{"compound": "copper silver sulfide (AgCuS)", "space_group": "Pnma, orthorhombic", "system": "silver vacancy defect", "method": "r²SCAN with HSE06 band edges", "acceptor level (0/−1) above E_v [eV]": 0.03, "acceptor level (0/−1) below E_c [eV]": 1.19}
{"compound": "La2NiRuO6", "space_group": "P21/c", "system": "Ni and Ru on each other's sites, charge: 0", "method": "r²SCAN+U", "formation energy of a pair of neighbouring anti-site defects [eV]": 0.44}
{"compound": "Sc2Zn2O5", "space_group": "R3m, rhombohedral", "system": "neutral zinc vacancy defect, 3a position, fractional coordinates 0, 0, 0, zinc-rich environment", "method": "r²SCAN", "ΔE_f [eV]": 6.29}
{"compound": "Al4Sc2Sr6O15", "space_group": "C2, monoclinic", "system": "aluminum-site magnesium, 4c site (0.19, 0.04, 0.76), most favorable growth conditions for this defect", "method": "r²SCAN with HSE06 band edges", "remark": "further charges may be stable", "formation energy E_f of the defect with charge +1 for a Fermi level at the top of the valence band [eV]": 1.09, "formation energy E_f of the defect with charge 0 for a Fermi level at the top of the valence band [eV]": 1.46, "formation energy E_f of the defect with charge -1 for a Fermi level at the top of the valence band [eV]": 2.85}
{"compound": "Zn3GaAlSe6", "space_group": "R3", "system": "Mg on Ga's site", "method": "r²SCAN with HSE06 band edges", "remark": "further charges may be stable", "photoluminescence linewidth at room temperature for recombination of a conduction-band electron with the defect in charge state 0 [eV]": 0.37}
{"compound": "Ge2SeS", "space_group": "Pmc21", "system": "Ga on Ge's site, site 2b at 0.5 0.36 0.25", "method": "r²SCAN+rVV10 with HSE06 band edges", "number of unpaired electrons in the +1 charge state": 0.00, "number of unpaired electrons in the 0 charge state": 1, "number of unpaired electrons in the -1 charge state": 0.00}
{"compound": "iron germanium telluride (Fe3GeTe2)", "space_group": "P63/mmc, hexagonal", "system": "(0001) facet, Te termination above Fe", "method": "r²SCAN+rVV10", "E_cleav [meV/Å²]": 27.1, "average surface stress (f_xx + f_yy)/2 (positive in tension) [N/m]": 0.1}
{"compound": "disilicon dinitride oxide (Si2N2O)", "space_group": "Cmc21, orthorhombic", "system": "defect pair of silicon-site boron and silicon-site boron", "method": "HSE", "remark": "the host may rearrange around B_Si–B_Si(+1)", "association energy (positive means attraction) for B_Si⁰ + B_Si⁺¹ -> (B_Si–B_Si)⁺¹ [eV]": 2.06}